Computed values

We ran r²SCAN+rVV10 on the reaction Si-O + H2S → Si-SH + H-O of one molecule with one Si-O bond in amorphous carbon-doped silicon oxide (SiCOH) with a methyl/Si molar ratio of unity (represented by Si22C22O33H66) (one typical bond, r = 1.63 Å, θ(Si–O–Si) = 133°, nearest neighbors of attacked Si: 3 O and 1 C, of leaving O: 2 Si) (remark: this method missed its lab check on reaction energies; the glass is a bond-switching model) and found that its energy of the product minus that of the free molecule plus the empty glass is 0.80 eV.
We ran HSE06 ΔSCF on r²SCAN+rVV10 geometries on a surface Ga atom (bonded to 5 O; 1.8 Å below the adsorbate-free surface's top heavy atom) beside reacted SiH2Cl2 (split into SiH2 (on O) and 2 × Cl (on Ga)) on beta-Ga2O3 (010) (clean surface) (θ = 0.73 nm⁻²) (remark: its lab check passed, but had no case like this; the surface is metastable, as it has a lower form; its calibration, in a metal, may not carry over; other products may be lower) and found that its Ga 2p3/2 core-level binding energy (CLBE, from the surface's pre-adsorption vacuum level, aligned to one measured peak) is 1123.95 eV.
When Mo(NH2)(CO)4(ad) → Mo(NH)(CO)4(ad) + H(ad) on β-Mo2N(001) (Mo/N-terminated) is calculated with harmonic transition-state theory on optB88-vdW//rev-vdW-DF2 (remark: the same calculation in rev-vdW-DF2 missed its lab check on barriers; a ligand is bound by another atom than usual; the barrier may be far too high, as the path may not begin at the reactant's lowest pose), the log10 of the forward rate coefficient in s⁻¹ at 200 °C is -1.8, the log10 of the forward rate coefficient in s⁻¹ at 300 °C is 0.9 and the log10 of the forward rate coefficient in s⁻¹ at 400 °C is 2.8.
When a surface Co atom (bonded to 9 Co, and to S of the adsorbate; 0.1 Å above the adsorbate-free surface's top heavy atom; one of 2 alike) beside intact adsorbed BuSH on clean Co(0001) surface (θ = 1.19 nm⁻²) is calculated with r²SCAN on r²SCAN+rVV10 geometries (remark: at best metastable, as a reacted form is lower), the ground-state QTAIM charge of Co is 0.04 e, the Bader charge of Co with the core hole (hole charge included) is -0.04 e, the on-site spin magnetic moment μs of Co (ground state, no core hole) is 1.68 μ_B and the spin moment on the cobalt atom in the core-hole final state is 0.44 μ_B.
When the reaction Al(Me-amd)Cl2* → Al(Me-amd)Cl* + Cl* on Al/Cu-terminated η2-CuAl(001) (axes b < c < a) (Me-amd: N,N'-dimethylacetamidinate) is calculated with r²SCAN+rVV10//rev-vdW-DF2 (remark: this method puts whole depositions too far uphill), the energy of reaction with all species adsorbed separately is -0.48 eV.
When HI* → H* + I* on CH2CHCH2-precovered Ru(0001) (2.9 CH2CHCH2/nm²) (cell cross-section 1.02 nm^2) is calculated with optB88-vdW//rev-vdW-DF2 (remark: the same calculation in rev-vdW-DF2 missed its lab check on clean surfaces' barriers; any barrier to entering the layer is left out), the TS energy vs. gas-phase reactant is -0.65 eV.
When Cu-for-Si substitution at the CSL interface of tetragonal MoSi2(110) and WC-type TaN(0001) (Ta-terminated) (substitutional solute on the Si sublattice at 1.4 Å from the interfacial plane, 0.71 nm² per solute, 4:9 supercell matching, rotation 0.1°, in-plane strain in TaN of 2.8% and 2.5%) is calculated with r²SCAN (remark: not checked against measurements; an idealized interface, with no sites tried inside the TaN), the segregation energy E_seg (zero: solute substituting in bulk MoSi2, negative: bound) is -0.73 eV.
We ran HSE06 on interstitial H near the SiO2/Si(111) interface (distance to interface 2 = 0.8 Å, in a-SiO2, CN(O) = 1 at q = +1, CN(Si) = 1 at q = -1) (remark: one site in one model) and found that its total spin magnetic moment (q = +1) is 0.00 μ_B, its minimum bond length at the H atom (H–O bond), charge state +1 is 0.973 Å and its IAO charge of the H atom, charge state +1 is 0.44 e.
When the conversion of [Hf(OH)6]²⁻ and C2H6O2 to [Hf(C2H5O2)(OH)5]²⁻ and H2O in the aqueous phase (ligand, in any protonation state: ethylene glycol) is calculated with ωB97M-V/SMD//B3LYP-D4 with no outer waters (remark: not checked against measurements, and ωB97M-V/SMD's mean absolute error on binding constants is 9.3 log units), the log10 equilibrium constant (25 °C) is 0.8 and the ΔrG⦵(25 °C) is -4.4 kJ mol⁻¹.
When the oxidative addition Pt(CH2CHCH2)2(g) + CH3OH(g) → PtH(CH2CHCH2)2(CH3O)(g) is calculated with ωB97X-D3(BJ) (remark: a species has a lower, rearranged form), the net atomic charge of Pt in the product from Hirshfeld population analysis is 0.50 e.
We ran HSE06 on Ca_Ga-As_N in wurtzite gallium(III) nitride (P6_3mc) (charge +2, spin 1/2, about C1 symmetry, nucleus: Ga with 3 N at 1.88 to 1.89 Å, 2.79 Å from the atom with the most spin) (remark: the isotropic part lacks core polarization) and found that its ⁶⁹Ga principal hyperfine coupling constant (smallest in magnitude) is -2.70 MHz, its ⁶⁹Ga A-tensor eigenvalue of intermediate magnitude is -20.2 MHz and its ⁶⁹Ga A-tensor eigenvalue of largest magnitude is -20.4 MHz.
We ran binary-encounter-Bethe (BEB) theory on G0W0 levels//ωB97X-D3(BJ) on gaseous IrF3(OH) (name: trifluoro(hydroxo)iridium) (remark: not checked against measurements) and found that its electron-impact total ionization cross section (TICS) at 100 eV is 10.6 Å², its electron-impact total ionization cross section (TICS) at 200 eV is 9.49 Å², its electron-impact total ionization cross section (TICS) at 500 eV is 6.17 Å² and its electron-impact total ionization cross section (TICS) at 1000 eV is 3.90 Å².
We ran r²SCAN on r²SCAN+rVV10 geometries on the reaction Sn-O + H2O → Sn-OH + H-O of one molecule with one Sn-O bond in amorphous ZnSnO3 (at one 2.02 Å bond picked for a low transition state, with the attacked Sn bonded to 5 O, and the leaving O to 1 Zn and 2 Sn at angles of 117° and 141° to the bond) (remark: barely checked against measurements; a learned potential made the glass; other bonds change too; probably about 0.2 eV too low, to judge by coupled cluster on molecules; the search is unsure in glasses with a metal; includes the molecule's move from another atom, where it may react more easily) and found that its activation energy Ea from the lowest-energy pre-reaction state at the bond is 0.43 eV.
When one CO2 molecule on freestanding h-BN monolayer with a 13-atom hole formed by removing the three rings about one B, its 9 dangling-bond rim atoms each capped by one H (at the equilibrium physisorption geometry) is calculated with r²SCAN+rVV10, the shortest C(molecule)–H(sheet) distance is 2.83 Å, the shortest C(molecule)–B(sheet) distance is 3.39 Å, the longest C–O bond in the molecule is 1.173 Å, the largest sheet-atom displacement is 0.78 Å and the total magnetization is 0.00 μ_B.
When SiHN(C(CH3)(NCH3))(CH3) adsorbed on Co/Si-terminated CoSi2(110) is calculated with rev-vdW-DF2 (remark: this method missed its lab check), the energy of formation from CH4(g), NH3(g), SiH4(g) and H2(g) is 2.41 eV.
We ran B3LYP-D4/C-PCM on the second intermediate in the aqueous oxidation of the Si-Si bond of Si(OH)3-SiH2BH3⁻ (a cluster model of boron-doped silicon) by peracetic acid (3 further explicit waters, etchant at 1 mol/L, multistep oxidation; at this point: adduct) and found that its d(Si–Si) for the bond to the leaving group is 2.360 Å.
When the etch step (*Si)SiF3 + Br(g) → *Si• + SiBrF3(g) (Br• breaking the last Si-Si back bond; once the site has reacted with 2 F2) on F-terminated Si(100)-(2×1), one F per dimer atom (1.18 nm^2 surface supercell) is calculated with transition-state theory on r²SCAN+rVV10 (remark: this method missed its lab check on barriers; a barrierless path may exist; semilocal DFT tends to lower or remove radicals' barriers), the log10 k_ads→TS (s⁻¹) at 25 °C, adsorbed state as reactant is 7.2 and the log10 k_ads→TS (s⁻¹) at 250 °C, adsorbed state as reactant is 9.3.
We ran HSE06 on r²SCAN+rVV10 geometries on Mg/Ge co-substituted wurtzite AlN with cation-site fractions of 25% Mg and 25% Ge (stress-free, Al24Mg12Ge12N48 SQS supercell, one configuration) (remark: this method missed its lab check) and found that its calculated electronic band gap (counting any defect levels) is 3.09 eV.
When an O atom (bonded to 1 In and 3 Zn at 1.97 to 2.29 Å) in amorphous In-Zn oxide (In:Zn = 5:1) (defect-free, quenched sample 6) is calculated with LAK on r²SCAN geometries (remark: such values missed their lab check; a learned potential made the glass), the electric quadrupole coupling constant C_Q of the O-17 nucleus is -0.99 MHz.
We ran B3LYP-D4/C-PCM on the intermediate in the aqueous cleavage of the Si-O bond of Si(OH)3-OC(O)CH3 (a cluster model of deposited SiO2) by F⁻ (3 further explicit waters, etchant at 1 mol/L, associative path; at this point: adduct) and found that its length of the Si–O bond to the leaving group is 1.941 Å, its internuclear separation R(Si–F) of the new bond is 1.679 Å and its angle θ between the newly formed bond and the bond to the leaving group (LG) is 176 °.
We ran HSE06 on the Si vacancy near the interface of an Al2O3 layer on 4H-SiC(0001) (distance 5.9 Å into the 4H-SiC layer from interface 1, 4H-SiC Si-face (0001) / Al2O3, site with 4 bonds to C) (remark: one site in one model) and found that its total spin magnetic moment (q = -1) is 3 μ_B, its minimum carbon–carbon separation across the vacancy in the -1 charge state is 3.29 Å and its highest Hirshfeld atomic spin density, on C, q = -1 is 0.49 μ_B.
When a metal with a share of the trapped electrons at interstitial H (charge -1; with two electrons trapped on metals) in amorphous In-Ga-Zn oxide (In:Ga:Zn = 2:3:1) is calculated with HSE06 ΔSCF on r²SCAN geometries (remark: not checked against measurements; a learned potential made the glass; without the cell's charged background, about 0.2 eV higher per unit of positive charge; some sites may ionize in a larger cell; some sites include a lasting rearrangement of the glass; most sites are probably less stable than at charge +1), the site-averaged Zn 2p CLS (4 Zn sites, site BE minus mean Zn BE in the defect-free film) is -0.46 eV, the ΔEB(Zn 2p) relative to the Zn average in the defect-free film (minimum of 4 Zn sites) is -0.76 eV and the ΔBE(Zn 2p) relative to the Zn mean in the defect-free film (max of 4 Zn sites) is 0.18 eV.
We ran r²SCAN+rVV10 on the reaction Ga-O + HCl → Ga-Cl + H-O of one molecule with one Ga-O bond in a-InGaZnO4 (bare glass, at a typical 1.84 Å Ga–O bond, attacked Ga bonded to 4 O, leaving O to 2 Ga and 1 Zn at 115° and 122° to the bond) (remark: a learned potential made the glass) and found that its Bader atomic charge Q of the attacked gallium centre is 1.90 e and its Bader effective charge of the departing O atom is -1.29 e.
When gas-phase abstraction from GaF3 by GeH3 to form GaF2 and GeH3F is calculated with ωB97M-V//ωB97X-D3(BJ) (remark: this method missed its lab check on activation energies), the doublet TS enthalpy relative to isolated reactants (T = 298 K) is -14.7 kJ mol⁻¹.